{"compound": "TaTi3V2Cu2", "space_group": "Pmm2, no. 25", "method": "r²SCAN+D3(BJ)", "formation energy [eV per atom]": 0.00}
{"compound": "TiPtGe", "space_group": "P-62m, no. 189", "method": "r²SCAN-L", "formation energy [eV per atom]": -0.70}
{"compound": "Sc6SiGe2Se3", "space_group": "C2/m, no. 12", "method": "HSE06", "formation energy [eV per atom]": -1.38}
{"compound": "RbKAuAs", "space_group": "Amm2, no. 38", "method": "WC", "remark": "doubtful: it includes the strain energy of another functional's geometry", "formation energy [eV per atom]": -0.47}
{"compound": "Sr6Te3S2Se", "space_group": "C2", "method": "PBEsol", "formation energy [eV per atom]": -1.91}
{"compound": "HfZrTiSSe5", "space_group": "P1, no. 1", "method": "rVV10", "formation energy [eV per atom]": -1.28}
{"compound": "KAuP2", "space_group": "Cm", "method": "PBEsol+D3(BJ)", "formation energy [eV per atom]": -0.22}
{"compound": "Nb5Ta2", "space_group": "R-3m", "method": "HSE06", "remark": "doubtful: it includes the strain energy of another functional's geometry", "formation energy [eV per atom]": 0.00}
{"compound": "MgCd2S2Se", "space_group": "Imm2", "method": "vdW-DF2", "formation energy [eV per atom]": -1.01}
{"compound": "ZnCd4S2Se3", "space_group": "Imm2, no. 44", "method": "r²SCAN", "formation energy [eV per atom]": -0.79}
{"compound": "LaZr3Al8", "space_group": "P3m1, no. 156", "method": "PET-OMat-S (machine-learned potential)", "formation energy [eV per atom]": -0.47}
{"compound": "Ga3SeS", "space_group": "P2/m, no. 10", "method": "r²SCAN", "formation energy [eV per atom]": -0.34}
{"compound": "Cd2OS", "space_group": "Pnma, no. 62", "method": "SevenNet-l3i5 (machine-learned potential)", "formation energy [eV per atom]": -0.74}
{"compound": "YAl3O6", "space_group": "R-3, no. 148", "method": "LDA", "remark": "doubtful: it includes the strain energy of another functional's geometry", "formation energy [eV per atom]": -3.35}
{"compound": "Zn2SnSiN4", "space_group": "Pm, no. 6", "method": "PBEsol", "formation energy [eV per atom]": -0.32}
{"compound": "CsK2I3", "space_group": "P-3m1, no. 164", "method": "r²SCAN", "formation energy [eV per atom]": -1.84}
{"compound": "SnHfO3", "space_group": "P2_1/m, no. 11", "method": "WC", "remark": "doubtful: it includes the strain energy of another functional's geometry", "formation energy [eV per atom]": -2.67}
{"compound": "NaBiF4", "space_group": "I4_1/amd, no. 141", "method": "HSE06", "formation energy [eV per atom]": -2.61}
{"compound": "HfZrTiO6", "space_group": "P3m1, no. 156", "method": "PBEsol", "remark": "doubtful: it includes the strain energy of another functional's geometry", "formation energy [eV per atom]": -3.18}
{"compound": "Au2In3Sb", "space_group": "R3m", "method": "TPSS", "remark": "doubtful: it includes the strain energy of another functional's geometry", "formation energy [eV per atom]": -0.11}
{"compound": "ScIn2", "space_group": "P6/mmm, no. 191", "method": "MACE-MPA-0 (machine-learned potential)", "formation energy [eV per atom]": -0.27}
{"compound": "InGa4P3Sb2", "space_group": "R3m, no. 160", "method": "r²SCAN", "formation energy [eV per atom]": -0.31}
{"compound": "ordered PbS0.25Te0.75", "space_group": "R-3m, no. 166", "method": "PBEsol", "formation energy [eV per atom]": -0.41}
{"compound": "Ta2PtTi3", "space_group": "R-3m, no. 166", "method": "r²SCAN+SOC", "formation energy [eV per atom]": -0.38}